AlB2-type manganese diboride in P6/mmm, hexagonal
functional: DFT-r2SCAN
avg. imaginary dielectric constant from band-to-band transitions (800–2500 nm): 38.8
mean absorption cross section per unit volume of a small sphere in water at wavelengths from 700 to 1350 nm: 5.44 μm² per μm³
mean absorption cross section per unit volume of a small sphere in water at wavelengths from 400 to 700 nm: 16.7 μm² per μm³

Ni7Ti6 in R-3m, rhombohedral
functional: DFT-r2SCAN
avg. imaginary dielectric constant from band-to-band transitions (800–2500 nm): 60.9
mean absorption cross section per unit volume of a small sphere in water at wavelengths from 700 to 1350 nm: 3.5 μm² per μm³
mean absorption cross section per unit volume of a small sphere in water at wavelengths from 400 to 700 nm: 12.5 μm² per μm³

HfSiS in P4/nmm, tetragonal
functional: DFT-r2SCAN
avg. imaginary dielectric constant from band-to-band transitions (800–2500 nm): 11.1
mean absorption cross section per unit volume of a small sphere in water at wavelengths from 700 to 1350 nm: 6.3 μm² per μm³
mean absorption cross section per unit volume of a small sphere in water at wavelengths from 400 to 700 nm: 11.9 μm² per μm³

Zr5S2 in C2/c, monoclinic
functional: DFT-r2SCAN
avg. imaginary dielectric constant from band-to-band transitions (800–2500 nm): 41.5
mean absorption cross section per unit volume of a small sphere in water at wavelengths from 700 to 1350 nm: 4.4 μm² per μm³
mean absorption cross section per unit volume of a small sphere in water at wavelengths from 400 to 700 nm: 14.3 μm² per μm³

RuTa2 in I4/mmm, tetragonal
functional: DFT-r2SCAN
avg. imaginary dielectric constant from band-to-band transitions (800–2500 nm): 34.5
mean absorption cross section per unit volume of a small sphere in water at wavelengths from 700 to 1350 nm: 5.3 μm² per μm³
mean absorption cross section per unit volume of a small sphere in water at wavelengths from 400 to 700 nm: 8.6 μm² per μm³

Al3Ag5 in Amm2, orthorhombic
functional: DFT-r2SCAN
avg. imaginary dielectric constant from band-to-band transitions (800–2500 nm): 28.2
mean absorption cross section per unit volume of a small sphere in water at wavelengths from 700 to 1350 nm: 5.2 μm² per μm³
mean absorption cross section per unit volume of a small sphere in water at wavelengths from 400 to 700 nm: 13.2 μm² per μm³

RuNb8 in Fmmm, orthorhombic
functional: r2SCAN+rVV10
avg. imaginary dielectric constant from band-to-band transitions (800–2500 nm): 48.4
mean absorption cross section per unit volume of a small sphere in water at wavelengths from 700 to 1350 nm: 3.7 μm² per μm³
mean absorption cross section per unit volume of a small sphere in water at wavelengths from 400 to 700 nm: 10.9 μm² per μm³

Au2Pd15La2 in R-3m, rhombohedral
functional: DFT-r2SCAN
avg. imaginary dielectric constant from band-to-band transitions (800–2500 nm): 41.7
mean absorption cross section per unit volume of a small sphere in water at wavelengths from 700 to 1350 nm: 5.4 μm² per μm³
mean absorption cross section per unit volume of a small sphere in water at wavelengths from 400 to 700 nm: 15.9 μm² per μm³

Ni4Sc4Ge7 in I4/mmm, tetragonal
functional: DFT-r2SCAN
avg. imaginary dielectric constant from band-to-band transitions (800–2500 nm): 37.3
mean absorption cross section per unit volume of a small sphere in water at wavelengths from 700 to 1350 nm: 5.6 μm² per μm³
mean absorption cross section per unit volume of a small sphere in water at wavelengths from 400 to 700 nm: 14.5 μm² per μm³

ZrTa2N4 in Cmcm
functional: DFT-r2SCAN
avg. imaginary dielectric constant from band-to-band transitions (800–2500 nm): 17.1
mean absorption cross section per unit volume of a small sphere in water at wavelengths from 700 to 1350 nm: 10.0 μm² per μm³
mean absorption cross section per unit volume of a small sphere in water at wavelengths from 400 to 700 nm: 15.0 μm² per μm³

Al3CoLu2 in P6_3/mmc, hexagonal
functional: DFT-r2SCAN
avg. imaginary dielectric constant from band-to-band transitions (800–2500 nm): 39.4
mean absorption cross section per unit volume of a small sphere in water at wavelengths from 700 to 1350 nm: 5.0 μm² per μm³
mean absorption cross section per unit volume of a small sphere in water at wavelengths from 400 to 700 nm: 14.0 μm² per μm³

In2PdBa in Cmcm, orthorhombic
functional: r2SCAN+rVV10
avg. imaginary dielectric constant from band-to-band transitions (800–2500 nm): 31.3
mean absorption cross section per unit volume of a small sphere in water at wavelengths from 700 to 1350 nm: 6.8 μm² per μm³
mean absorption cross section per unit volume of a small sphere in water at wavelengths from 400 to 700 nm: 20.8 μm² per μm³

Co3Fe13 in P4/mmm, tetragonal
functional: DFT-r2SCAN
avg. imaginary dielectric constant from band-to-band transitions (800–2500 nm): 24.2
mean absorption cross section per unit volume of a small sphere in water at wavelengths from 700 to 1350 nm: 5.9 μm² per μm³
mean absorption cross section per unit volume of a small sphere in water at wavelengths from 400 to 700 nm: 14.2 μm² per μm³

Zn3Hf2 in Cmcm, orthorhombic
functional: DFT-r2SCAN
avg. imaginary dielectric constant from band-to-band transitions (800–2500 nm): 29.4
mean absorption cross section per unit volume of a small sphere in water at wavelengths from 700 to 1350 nm: 7.3 μm² per μm³
mean absorption cross section per unit volume of a small sphere in water at wavelengths from 400 to 700 nm: 18.7 μm² per μm³

Ti2TaC3 in Pnma
functional: DFT-r2SCAN
avg. imaginary dielectric constant from band-to-band transitions (800–2500 nm): 8.0
mean absorption cross section per unit volume of a small sphere in water at wavelengths from 700 to 1350 nm: 11.2 μm² per μm³
mean absorption cross section per unit volume of a small sphere in water at wavelengths from 400 to 700 nm: 9.3 μm² per μm³

Zr3Te in I-4
functional: DFT-r2SCAN
avg. imaginary dielectric constant from band-to-band transitions (800–2500 nm): 40.2
mean absorption cross section per unit volume of a small sphere in water at wavelengths from 700 to 1350 nm: 4.4 μm² per μm³
mean absorption cross section per unit volume of a small sphere in water at wavelengths from 400 to 700 nm: 15.7 μm² per μm³

Sc2S in P4/nmm, tetragonal
functional: DFT-r2SCAN
avg. imaginary dielectric constant from band-to-band transitions (800–2500 nm): 29.5
mean absorption cross section per unit volume of a small sphere in water at wavelengths from 700 to 1350 nm: 7.5 μm² per μm³
mean absorption cross section per unit volume of a small sphere in water at wavelengths from 400 to 700 nm: 29.2 μm² per μm³

Ba2ZnIn7 in P4mm
functional: r2SCAN+rVV10
avg. imaginary dielectric constant from band-to-band transitions (800–2500 nm): 26.5
mean absorption cross section per unit volume of a small sphere in water at wavelengths from 700 to 1350 nm: 4.9 μm² per μm³
mean absorption cross section per unit volume of a small sphere in water at wavelengths from 400 to 700 nm: 11.9 μm² per μm³

Zr2Co3Ge4 in Cmce
functional: DFT-r2SCAN
avg. imaginary dielectric constant from band-to-band transitions (800–2500 nm): 36.5
mean absorption cross section per unit volume of a small sphere in water at wavelengths from 700 to 1350 nm: 5.3 μm² per μm³
mean absorption cross section per unit volume of a small sphere in water at wavelengths from 400 to 700 nm: 12.3 μm² per μm³

Fe3Co7 in C2/m
functional: r2SCAN+rVV10
avg. imaginary dielectric constant from band-to-band transitions (800–2500 nm): 16.5
mean absorption cross section per unit volume of a small sphere in water at wavelengths from 700 to 1350 nm: 5.9 μm² per μm³
mean absorption cross section per unit volume of a small sphere in water at wavelengths from 400 to 700 nm: 14.7 μm² per μm³

Y2AuSi3 in Fmmm
functional: DFT-r2SCAN
avg. imaginary dielectric constant from band-to-band transitions (800–2500 nm): 22.3
mean absorption cross section per unit volume of a small sphere in water at wavelengths from 700 to 1350 nm: 5.2 μm² per μm³
mean absorption cross section per unit volume of a small sphere in water at wavelengths from 400 to 700 nm: 13.5 μm² per μm³

Pd8Fe3 in I4/mmm, tetragonal
functional: DFT-r2SCAN
avg. imaginary dielectric constant from band-to-band transitions (800–2500 nm): 32.9
mean absorption cross section per unit volume of a small sphere in water at wavelengths from 700 to 1350 nm: 3.9 μm² per μm³
mean absorption cross section per unit volume of a small sphere in water at wavelengths from 400 to 700 nm: 14.7 μm² per μm³

OsTi5 in Cmmm, orthorhombic
functional: DFT-r2SCAN
avg. imaginary dielectric constant from band-to-band transitions (800–2500 nm): 33.5
mean absorption cross section per unit volume of a small sphere in water at wavelengths from 700 to 1350 nm: 5.2 μm² per μm³
mean absorption cross section per unit volume of a small sphere in water at wavelengths from 400 to 700 nm: 9.9 μm² per μm³

Bi3Sc4Se in R-3m, rhombohedral
functional: DFT-r2SCAN
avg. imaginary dielectric constant from band-to-band transitions (800–2500 nm): 18.7
mean absorption cross section per unit volume of a small sphere in water at wavelengths from 700 to 1350 nm: 5.3 μm² per μm³
mean absorption cross section per unit volume of a small sphere in water at wavelengths from 400 to 700 nm: 13.3 μm² per μm³